First-principles data

Cu₂HgGeTe₃S (space group No. 8) was studied in hybrid DFT (HSE06), where its calculated lowest direct bandgap equals 0.52 eV, its crystal density equals 6.39 g/cm³ and its decomposition energy ΔEd (compound minus competing phases) equals 32 meV/atom.
BaGa₂SiSe₆ (space group No. 1) was studied in hybrid DFT (HSE06), where its calculated lowest direct bandgap equals 3.29 eV. In experiments on BaGa2SiSe6 (trigonal, R3), the band gap is 2.88 eV.